Computed values

Compound, System, Functional, Remark, Magnetization integrated over the atomic spheres of the AlF2 at 6.69 fs [μB], Magnetization integrated over the atomic spheres of the AlF2 at 13.68 fs [μB], Magnetization integrated over the atomic spheres of the AlF2 at 20.86 fs [μB], Magnetization integrated over the atomic spheres of the AlF2 at 29.38 fs [μB], Magnetization integrated over the atomic spheres of the AlF2 at 37.49 fs [μB], Magnetization integrated over the atomic spheres of the AlF2 at 47.6 fs [μB]
reconstructed variant of F-bearing amorphous Al2O3, "recoil ejection of AlF2 from the surface, kick along the outward normal to the group AlF2 as a whole with ligands that it shared with its neighbours, which has 4 Al-O and 2 F-Al bonds to the surface and whose Al lies 2.99 Å below the highest atom, 1.11 nm² cell at 0 K, one trajectory after a recoil of 22.45 eV", r2SCAN molecular dynamics, a learned potential made the glass, 0.00, 0.00, 0.00, 0.00, 0.00, 0.00